Simulation summary

We ran r2SCAN molecular dynamics on the recoil ejection of SiCl from the surface of pristine Si(100) in the p(2×2) buckled-dimer reconstruction after an uptake of 3.4 HCl nm⁻² (single 10.13 eV recoil event, entire SiCl fragment knocked perpendicularly away from the surface, initially held by 3 Si–Si bonds with its Si atom 1.95 Å lower than the highest atom, lateral cell area 1.18 nm², 0 K) and found that its kinetic energy of SiCl along the surface normal at t = 111.53 fs is 1.02 eV and its kinetic energy of SiCl along the surface normal at t = 142.33 fs is 0.78 eV.